Q: What does r2SCAN+rVV10 give for orthorhombic WSi3O8 (space group Immm)?
A: The calculated band gap is 0.2 eV.

Q: What does DFT (LDA) give for the (1 1 0) face of orthorhombic AlGa4La (space group Cmcm) (4.3 Å film)?
A: The calculated band gap is 0.0 eV.

Task: estimate the HISS result for the (100) surface of Ir5Rh4 (space group I4/mmm) (12.1 Å film).
Answer: calculated band gap 0.0 eV

Q: What does DFT (LDA) give for ZrSe2I2 (space group C2/m)?
A: The calculated band gap is 1.1 eV.

Task: estimate the DFT (r2SCAN) result for orthorhombic InWO4 (space group Pmmm).
Answer: calculated band gap 0.0 eV

Q: What does DFT (r2SCAN) give for orthorhombic ZnBeGe2N4 (space group Ama2)?
A: The calculated band gap is 2.1 eV.

Q: What does HSE03 give for the (10-10) face of hexagonal Ni2Si (dinickel silicide) (space group P-62m) (16.6 Å film)?
A: The calculated band gap is 0.0 eV.
In experiments on bulk Ni2Si (Pnma), the band gap is 0 eV (metallic, no gap).

Q: What does hybrid DFT (HSE06) give for the (1 1 0) face of tetragonal RhNb8 (space group I4/mmm) (20.5 Å film)?
A: The calculated band gap is 0.0 eV.

Q: What does HSEsol give for the (11-20) face of B8 barium oxide (7.5 Å film)?
A: The calculated band gap is 2.0 eV.
Experimentally, bulk BaO (Fm-3m) has a band gap of 4.2 eV (single crystal).

Q: What does HISS give for the (1 1 0) face of tetragonal AlCoTa4 (space group P4/mcc) (8.8 Å film)?
A: The calculated band gap is 0.0 eV.

Task: estimate the hybrid DFT (HSE06) result for monoclinic TlSbF6 (thallium hexafluoroantimonate) (space group C2/m).
Answer: calculated band gap 5.5 eV

Task: estimate the hybrid DFT (HSE06) result for the (1 1 0) face of tetragonal Rh4NbHf5 (space group P4/mmm) (4.7 Å film).
Answer: calculated band gap 0.0 eV

Q: What does DFT (r2SCAN) give for cubic Ag3Pt (space group Pm-3m)?
A: The calculated band gap is 0.0 eV.

Task: estimate the DFT (r2SCAN) result for rhombohedral SnGaCu (space group R-3m).
Answer: calculated band gap 0.0 eV

Q: What does HSE12s give for the (1 0 0) face of tetragonal Al5Ni2Ti (space group I4/mmm) (5.9 Å film)?
A: The calculated band gap is 0.0 eV.

Task: estimate the HSE06+D3(BJ) result for a 2D sheet of rhombohedral RuAg2Br6 (space group R-3) (2 layers).
Answer: calculated band gap 0.7 eV